{"compound": "In3Pd4Ba2Sb", "space_group": "P-4m2", "method": "r2SCAN meta-GGA", "volume per atom [Å3/atom]": 25}
{"compound": "In7Sc", "space_group": "Fm-3m", "method": "r2SCAN meta-GGA", "volume per atom [Å3/atom]": 25}
{"compound": "CaGeP", "space_group": "P4/nmm", "method": "r2SCAN meta-GGA", "volume per atom [Å3/atom]": 23}
{"compound": "Zn2Pd4Sr3", "space_group": "C2/m", "method": "r2SCAN meta-GGA", "volume per atom [Å3/atom]": 23}